Computed values

PBEsol ΔSCF on r2SCAN+rVV10 geometries gives a surface O atom (bonded to Si, and to Mo of the adsorbate; 0.3 Å below the adsorbate-free surface's top heavy atom) beside the adsorbed product of the step O-MoCl2(OH)2* + H2O → O-MoCl(OH)3* + HCl (earlier: MoCl5 binds at O-H and loses Cl as HCl, then H2O replaces the grafted group's Cl with OH, releasing HCl (twice)) on α-cristobalite SiO2(101) slab with single (Q3) silanols at a coverage of 4.9 nm⁻² (coverage 0.61 per nm²) (remark: its lab check passed, but had no case like this; the product may have lower forms) an O 1s BE (vs. E_vac of the adsorbate-free surface, one-point calibration to experiment) of 536.64 eV and an O 1s core-level shift with respect to the substrate line of -1.30 eV.